Calculated properties

Crystal	System	Theory	Remark	Result
(111)-oriented germanium in which every top surface atom carries one H atom	etch step (*Ge)SiF3 + HF(g) + H2O(g) → *GeH + H2O(g) + SiF4(g) (HF breaking the last Si-Ge back bond, with H2O as the proton's relay), A_cell = 1.25 nm²	transition-state theory on r2SCAN+rVV10	this method missed its lab check on barriers; other bonds change too	base-10 logarithm of the first-order rate constant in s⁻¹ for reaction of the adsorbed reactant at 25 °C -3.7; base-10 logarithm of the first-order rate constant in s⁻¹ for reaction of the adsorbed reactant at 250 °C 2.5; base-10 logarithm of the first-order rate constant in s⁻¹ for reaction of the adsorbed reactant at 600 °C 5.8
hydroxylated α-Al2O3(0001), with 15.3 bridging OH per nm²	reaction O-AlMeCl* + O → O-AlCl(CH2)* + OH (hydrogen abstraction by a radical; following O-H* + AlMe2Cl → O-AlMeCl* + CH4; the grafted Al is bonded to one O and two OH of the surface), 1.37 nm² cell	transition-state theory on RPBE//r2SCAN+rVV10	not checked against measurements	log10 of the first-order rate constant in s⁻¹ for barrier crossing from the adsorbed state at 100 °C 11.1; log10 of the first-order rate constant in s⁻¹ for barrier crossing from the adsorbed state at 200 °C 11.5; log10 of the first-order rate constant in s⁻¹ for barrier crossing from the adsorbed state at 300 °C 11.7; log10 of the first-order rate constant in s⁻¹ for barrier crossing from the adsorbed state at 400 °C 11.9
a-SiO2 with 4.1 OH/nm²	reaction O-H* + O-SiF3* → (O)2SiF2* + HF (later ligand exchange; following O-H* + SiF4 → O-SiF3* + HF; the grafted Si is bonded to one O of the surface), in-plane supercell area 1.45 nm²	transition-state theory on rev-vdW-DF2//r2SCAN+rVV10	r2SCAN+rVV10 missed its lab check on barriers; a higher saddle may lie on the way; one patch of a glass that a learned potential made	log k (base 10, s⁻¹), 100 °C 0.3; log k (base 10, s⁻¹), 200 °C 2.5; log k (base 10, s⁻¹), 300 °C 3.9; log k (base 10, s⁻¹), 400 °C 4.9
hydroxylated rutile-phase SnO2(110) bearing 4.7 terminal and 4.7 bridging OH groups per nm²	reaction O-SnBr3* + H2O → O-SnBr2(OH)* + HBr (co-reactant's ligand exchange; following O-H* + SnBr4 → O-SnBr3* + HBr; the grafted Sn is bonded to one O and one OH of the surface), in-plane supercell area 1.29 nm²	transition-state theory on ωB97M-V//r2SCAN+rVV10	r2SCAN+rVV10 missed its lab check on barriers; sensitive to the slab's thickness; the products lie above the transition state	log₁₀ of the first-order rate constant for reaction from the adsorbed state, in s⁻¹, at 300 °C 4.9; log₁₀ of the first-order rate constant for reaction from the adsorbed state, in s⁻¹, at 400 °C 6.0
clean AlN(000-1) with a 2×2 Al-adatom reconstruction	reaction N2H4(g) → N2H3* + H* (dissociative adsorption; N2H3 goes to the Al adatom and H to the N rest atom) at an adatom and the nearest rest atom (bare Al and bare N), in-plane supercell area 1.00 nm²	transition-state theory on r2SCAN+rVV10	this method missed its lab check on barriers	log₁₀ of the first-order rate constant for reaction from the adsorbed state, in s⁻¹, at 1100 °C 10.8; log₁₀ of the first-order rate constant for reaction from the adsorbed state, in s⁻¹, at 1350 °C 11.1; log₁₀ of the first-order rate constant for reaction from the adsorbed state, in s⁻¹, at 1600 °C 11.3
H:Si(100)-2×1 with both atoms of every dimer singly terminated	reaction Si-H* + SiH2(NMe2)2 → Si-SiH2(NMe2)* + HNMe2 (ligand exchange on a hydrogen-ended surface), A_cell = 1.18 nm²	transition-state theory on r2SCAN+rVV10	not checked against measurements; a higher saddle may lie on the way	log10 of the first-order rate constant in s⁻¹ for barrier crossing from the adsorbed state at 100 °C -3.1; log10 of the first-order rate constant in s⁻¹ for barrier crossing from the adsorbed state at 200 °C 0.2; log10 of the first-order rate constant in s⁻¹ for barrier crossing from the adsorbed state at 300 °C 2.2; log10 of the first-order rate constant in s⁻¹ for barrier crossing from the adsorbed state at 400 °C 3.7
clean monoclinic HfO2(-111) surface	ligand transfer O* + TaF5 → O-TaF4* + F*, which hands F to a top Hf atom (originally bonded to 6 O), 1.31 nm² slab cell	transition-state theory on RPBE//r2SCAN+rVV10	not checked against measurements; a higher saddle may lie on the way	log10 of the first-order rate constant in s⁻¹ for reaction of the adsorbed reactant at 150 °C -1.0; log10 of the first-order rate constant in s⁻¹ for reaction of the adsorbed reactant at 250 °C 1.4; log10 of the first-order rate constant in s⁻¹ for reaction of the adsorbed reactant at 350 °C 3.1
a-Ta2O5 (4.7 OH/nm²)	reaction O-TiCl3* + H2O → O-TiCl2(OH)* + HCl (co-reactant's ligand exchange; following O-H* + TiCl4 → O-TiCl3* + HCl; the grafted Ti is bonded to two O and one OH of the surface), A_cell = 1.27 nm²	transition-state theory on RPBE//r2SCAN+rVV10	r2SCAN+rVV10 missed its lab check on barriers; a higher saddle may lie on the way; one patch of a glass that a learned potential made; the barrier may be largely the molecule's release from another site	log10 of the first-order rate constant in s⁻¹ for barrier crossing from the adsorbed state at 300 °C 6.3; log10 of the first-order rate constant in s⁻¹ for barrier crossing from the adsorbed state at 400 °C 7.2
hydroxylated bixbyite Y2O3(111) surface with a bridging OH density of 3.1 nm⁻²	reaction O-H* + SiH3(NiPr2) → O-SiH3* + HNiPr2 (first ligand exchange), in-plane supercell area 1.94 nm²	transition-state theory on HSE06-D3(BJ)//r2SCAN+rVV10	r2SCAN+rVV10 missed its lab check on barriers; a higher saddle may lie on the way; the products lie above the transition state	log₁₀ of the first-order rate constant for reaction from the adsorbed state, in s⁻¹, at 100 °C 1.3; log₁₀ of the first-order rate constant for reaction from the adsorbed state, in s⁻¹, at 200 °C 3.6; log₁₀ of the first-order rate constant for reaction from the adsorbed state, in s⁻¹, at 300 °C 5.1; log₁₀ of the first-order rate constant for reaction from the adsorbed state, in s⁻¹, at 400 °C 6.2
β-Si3N4(0001) functionalized with 6.0 NH2 and 6.0 NH per square nanometer	reaction N-H* + N-InMe2* → (N)2InMe* + CH4 (later ligand exchange; following N-H* + InMe3 → N-InMe2* + CH4; the grafted In is bonded to one N and two NH2 of the surface), A_cell = 1.50 nm²	transition-state theory on HSE06-D3(BJ)//r2SCAN+rVV10 with a ωB97M-V cluster correction	r2SCAN+rVV10 missed its lab check on barriers	log10 of the first-order rate constant for barrier crossing in 1/s at 100 °C -6.1; log10 of the first-order rate constant for barrier crossing in 1/s at 200 °C -2.1; log10 of the first-order rate constant for barrier crossing in 1/s at 300 °C 0.5; log10 of the first-order rate constant for barrier crossing in 1/s at 400 °C 2.3
otherwise clean GaAs(111)A-2×2	reaction C(CH3)3* → H* + CH2C(CH3)2(g) (β-hydride elimination; the group's β H atom goes to a surface As atom that is bonded to its site) at two bonded surface atoms (Ga-C(CH3)3 and bare As), 1.66 nm² cell	transition-state theory on RPBE//r2SCAN+rVV10	not checked against measurements	log k (base 10, s⁻¹), 400 °C -2.1; log k (base 10, s⁻¹), 550 °C 0.7; log k (base 10, s⁻¹), 700 °C 2.6
hydroxylated wurtzite ZnO (10-10) with terminal OH, bridging OH and H2O densities of 3.0, 3.0 and 3.0 nm⁻² respectively	reaction O-H* + SiH(NMe2)3 → O-SiH(NMe2)2* + HNMe2 (first ligand exchange), in-plane supercell area 1.34 nm²	transition-state theory on r2SCAN+rVV10	this method missed its lab check on barriers; a higher saddle may lie on the way; a lower path may exist	log₁₀ of the first-order rate constant for reaction from the adsorbed state, in s⁻¹, at 100 °C 7.7; log₁₀ of the first-order rate constant for reaction from the adsorbed state, in s⁻¹, at 200 °C 8.8; log₁₀ of the first-order rate constant for reaction from the adsorbed state, in s⁻¹, at 300 °C 9.5; log₁₀ of the first-order rate constant for reaction from the adsorbed state, in s⁻¹, at 400 °C 10.0
H/Si0.5Ge0.5(100)-(2×1) with 1 H on every dimer atom	reaction Si-H* + AlCl3 → Si-AlCl2* + HCl (ligand exchange on a hydrogen-ended surface), in-plane supercell area 1.22 nm²	transition-state theory on r2SCAN+rVV10	not checked against measurements; one random arrangement of the alloy; the products lie above the transition state	log₁₀ of the first-order rate constant for reaction from the adsorbed state, in s⁻¹, at 300 °C 0.8; log₁₀ of the first-order rate constant for reaction from the adsorbed state, in s⁻¹, at 400 °C 2.6
clean (100) surface of TiN	reaction WF5* → WF4* + F* (further dissociation; following WF6 → WF5* + F*; the grafted W is bonded to one N of the surface), in-plane supercell area 1.16 nm²	transition-state theory on RPBE//r2SCAN+rVV10	not checked against measurements; its electronic state is in doubt	log k (base 10, s⁻¹), 100 °C -4.5; log k (base 10, s⁻¹), 200 °C -0.8; log k (base 10, s⁻¹), 300 °C 1.6; log k (base 10, s⁻¹), 400 °C 3.2
otherwise clean GaSb(110)	reaction In(CH3)2* → InCH3* + CH3* (decomposition of an adsorbed fragment; the group's CH3 moves to a surface Ga atom that is three or more bonds from its site, and its In atom bonds to a surface Ga atom that is bonded to its site) at two bonded surface atoms (Ga-CH3 and Sb-In(CH3)2), 1.58 nm² cell	transition-state theory on RPBE//r2SCAN+rVV10	r2SCAN+rVV10 missed its lab check on barriers; the surface rearranged as it relaxed	log k (base 10, s⁻¹), 400 °C 7.9; log k (base 10, s⁻¹), 550 °C 9.0; log k (base 10, s⁻¹), 700 °C 9.7
(110) surface of ZnF2 with one extra ZnF2 unit	ligand transfer F* + Hhfac → hfac* + HF, which hands hfac to the added Zn atom (originally bonded to 5 F), 1.65 nm² slab cell	transition-state theory on r2SCAN+rVV10	this method missed its lab check on barriers	log10 of the first-order rate constant in s⁻¹ for reaction of the adsorbed reactant at 150 °C 5.3; log10 of the first-order rate constant in s⁻¹ for reaction of the adsorbed reactant at 250 °C 6.7; log10 of the first-order rate constant in s⁻¹ for reaction of the adsorbed reactant at 350 °C 7.7
clean Si(001)-(2×1) under −3.0% biaxial strain	reaction In (second layer) + Si (top layer) → In (top layer) + Si (second layer) (direct exchange between the top two layers; the two bonded atoms swap places directly, with no adatom or vacancy to help), in-plane supercell area 2.22 nm²	transition-state theory on HSE06-D3(BJ)//r2SCAN+rVV10	not checked against measurements; its electronic state is in doubt; the surface rearranged as it relaxed	lg(k/s⁻¹), intermediate → TS, at 400 °C 7.8; lg(k/s⁻¹), intermediate → TS, at 600 °C 9.1; lg(k/s⁻¹), intermediate → TS, at 800 °C 9.9; lg(k/s⁻¹), intermediate → TS, at 1000 °C 10.4
RuAl(110) with 4.0 Cl per nm² on the terrace	etch step *RuCl2 + *Cl → RuCl3(g) (the Ru is an adatom, and takes Cl from the terrace), 1.00 nm² slab cell	transition-state theory on r2SCAN+rVV10	not checked against measurements; its electronic state is in doubt; r2SCAN+rVV10's magnetism here may be an artefact; the products lie above the transition state	base-10 logarithm of the rate constant over the barrier, in s⁻¹, at 25 °C -3.4; base-10 logarithm of the rate constant over the barrier, in s⁻¹, at 250 °C 3.5; base-10 logarithm of the rate constant over the barrier, in s⁻¹, at 600 °C 7.2
clean (100) surface of MgO	reaction WF6 → WF5* + F* (dissociative adsorption), in-plane supercell area 1.41 nm²	transition-state theory on HSE06-D3(BJ)//r2SCAN+rVV10	r2SCAN+rVV10 missed its lab check on barriers	log₁₀ of the first-order rate constant for reaction from the adsorbed state, in s⁻¹, at 100 °C -4.2; log₁₀ of the first-order rate constant for reaction from the adsorbed state, in s⁻¹, at 200 °C -0.4; log₁₀ of the first-order rate constant for reaction from the adsorbed state, in s⁻¹, at 300 °C 2.0; log₁₀ of the first-order rate constant for reaction from the adsorbed state, in s⁻¹, at 400 °C 3.7
hydroxylated β-Ga2O3(010), with 5.8 terminal OH and 5.8 bridging OH per nm²	reaction O-H* + O-Ga(NMe2)2* → (O)2Ga(NMe2)* + HNMe2 (later ligand exchange; following O-H* + Ga(NMe2)3 → O-Ga(NMe2)2* + HNMe2; the grafted Ga is bonded to one O and one OH of the surface), 1.37 nm² cell	transition-state theory on rev-vdW-DF2//r2SCAN+rVV10	r2SCAN+rVV10 missed its lab check on barriers; other bonds change too; the products lie above the transition state	lg(k/s⁻¹), intermediate → TS, at 100 °C 6.9; lg(k/s⁻¹), intermediate → TS, at 200 °C 8.1; lg(k/s⁻¹), intermediate → TS, at 300 °C 9.0; lg(k/s⁻¹), intermediate → TS, at 400 °C 9.5
hydroxylated bixbyite In2O3(111), with 3.4 bridging OH per nm²	reaction O-GaCl2* + H2O → O-GaCl(OH)* + HCl (co-reactant's ligand exchange; following O-H* + GaCl3 → O-GaCl2* + HCl; the grafted Ga is bonded to one O and one OH of the surface), 1.78 nm² cell	transition-state theory on RPBE//r2SCAN+rVV10	r2SCAN+rVV10 missed its lab check on barriers; a lower path may exist; the barrier may be largely the molecule's release from another site; the products lie above the transition state	log₁₀ of the first-order rate constant for reaction from the adsorbed state, in s⁻¹, at 400 °C 7.5
hydroxyl-terminated hexagonal La2O3(0001) with a surface OH density of 10.0 nm⁻²	reaction O-Ti(NMe2)3* + H2O → O-Ti(NMe2)2(OH)* + HNMe2 (co-reactant's ligand exchange; following O-H* + Ti(NMe2)4 → O-Ti(NMe2)3* + HNMe2; the grafted Ti is bonded to one O and one OH of the surface), in-plane supercell area 1.20 nm²	transition-state theory on r2SCAN+rVV10	this method missed its lab check on barriers; the barrier may be largely the molecule's release from another site	log₁₀ of the first-order rate constant for reaction from the adsorbed state, in s⁻¹, at 100 °C 12.0
H-covered GaP(001)-2×2	reaction Ga(C2H5)3(g) + H* → Ga(C2H5)2* + C2H6(g) (exchange with a surface group; the molecule's C atom bonds to the surface group's H atom, and the rest of the molecule stays on the surface) at a surface P atom, one H on each dimer, 1.18 nm² cell	transition-state theory on r2SCAN+rVV10	not checked against measurements	log₁₀ of the first-order rate constant for reaction from the adsorbed state, in s⁻¹, at 400 °C 6.7; log₁₀ of the first-order rate constant for reaction from the adsorbed state, in s⁻¹, at 550 °C 7.8; log₁₀ of the first-order rate constant for reaction from the adsorbed state, in s⁻¹, at 700 °C 8.5
H-Si(111) surface	reaction Cl(g) + H* → HCl(g) (abstraction by a radical) at a surface Si atom, A_cell = 1.15 nm²	transition-state theory on HSE06-D3(BJ)//r2SCAN+rVV10 with a ωB97M-V cluster correction	r2SCAN+rVV10 missed its lab check on barriers; a lower path may exist; a state is metallic, and so sensitive to the k-mesh; its electronic state is in doubt; other bonds change too; the surface has already gained unpaired spins	log10 of the first-order rate constant in s⁻¹ for barrier crossing from the adsorbed state at 400 °C 6.3; log10 of the first-order rate constant in s⁻¹ for barrier crossing from the adsorbed state at 600 °C 8.0; log10 of the first-order rate constant in s⁻¹ for barrier crossing from the adsorbed state at 800 °C 9.1; log10 of the first-order rate constant in s⁻¹ for barrier crossing from the adsorbed state at 1000 °C 9.8